Simulation summary

## Hf3Ti2W3C4 in P3m1, No. 156, neutral Hf vacancy defect (site 2 of 3), periodic cell with 48 atoms
DFT-PBEsol results
average DOS within approximately ±0.4 eV of the Fermi level: 0.777 states/eV per atom

## RuAl2 in I4/mmm, No. 139, Ru-site Pd, 1-in-16 replacement
DFT-r2SCAN results
unit cell dimension a: 3.132 Å
c-axis lattice parameter: 8.428 Å
⟨d⟩ from the doped site to its 14 NNs: 2.810 Å
change in average atomic volume: 0.435 %

## La2CuSi in R3m, neutral Si vacancy, 32-atom cell, from the pure elements
DFT-r2SCAN results
defect formation energy: 2.58 eV

## MoAl5 in C2/c, No. 15, Mo-site Sb, 1-in-6 replacement
SOGGA11 results
average DOS within approximately ±0.4 eV of the Fermi level: 0.369 states/eV per atom

## TmFe2Si2 in I4/mmm
DFT-r2SCAN results
net spin moment: 0.82 Bohr magnetons per atom

## TiTaMo2 in P4/mmm, No. 123, Ta-site Hf, 1-in-8 replacement
PET-OMat-S (machine-learned potential) results
ΔE_sub: 0.54 eV

## Ta3Pd(100) surface in Cmmm, No. 65, thickness t = 6.9 Å
DFT-HSE06 results
average DOS within approximately ±0.2 eV of the Fermi level: 0.788 states/eV per atom

## La3PdGe3(010) surface in Imm2, No. 44, thickness t = 10.8 Å
DFT-HSE06 results
remark: doubtful: it includes the strain energy of another functional's geometry
surface energy γ: 1.30 J/m^2

## Li8S3O in Pm-3m
GW (G0W0 from PBE) results
calculated band gap: 4.79 eV

## Mg6GaSn in P4/mmm, No. 123, Sn-site As, 1-in-8 replacement
MS0 results
remark: doubtful: it includes the strain energy of another functional's geometry
ΔE_sub: -0.08 eV

## In4NP2As in Pmm2, No. 25, P-site Ge, 1-in-8 replacement
DFT-PBEsol results
average DOS within approximately ±0.4 eV of the Fermi level: 0.174 states/eV per atom

## Na3InCl6 in R3, No. 146, Na-site Pb (site 3 of 3), 1-in-9 replacement
SCAN results
calculated widest band gap in the vicinity of the Fermi level: 2.271 eV
calculated energy separation between the highest filled and lowest empty states: 0.851 eV

## Y2InP in R-3m, No. 166
DFT-r2SCAN results
average DOS within approximately ±0.4 eV of the Fermi level: 0.440 states/eV per atom

## AuAg5(110) surface in P4/mmm, No. 123, thickness t = 6.1 Å
DFT-PBEsol results
average DOS within approximately ±0.2 eV of the Fermi level: 0.328 states/eV per atom

## U2Ir2Sn in P4/mbm, No. 127, Sn-site In, 16.7% In doping
DFT-r2SCAN results
average DOS within approximately ±0.4 eV of the Fermi level: 1.268 states/eV per atom
electron spin polarization in an energy window around EF: 49.45 %
total spin moment per cell: 20.51 μ_B
largest atomic spin magnetic moment: 1.783 μ_B

## In4PAs3 in Pm, No. 6, P-site Si, 1-in-4 replacement
MS-B86bl results
remark: doubtful: it includes the strain energy of another functional's geometry
ΔE_sub: 1.58 eV